Calculated properties

Calculations on Ca₂FeCo₃Si₂P₂ (No. 5) (-1.2% biaxial strain parallel to (001)) with LAK yield a computed energy gap of 0.00 eV.